Calculated properties

A surface W atom (bonded to 10 W, and to 2 O of the adsorbate; 0.1 Å above the adsorbate-free surface's top heavy atom) beside reacted O2 (split into 2 × O (on W)) on bare W(110) surface (adsorption density 0.88 nm⁻²) was studied in r2SCAN+rVV10 (remark: other products may be lower), where its length of the shortest tungsten–tungsten bond equals 2.69 angstrom, its length of the longest tungsten–tungsten bond equals 3.19 angstrom, its shortest surface–adsorbate W–O distance equals 2.05 angstrom and its longest surface–adsorbate W–O bond equals 2.08 angstrom.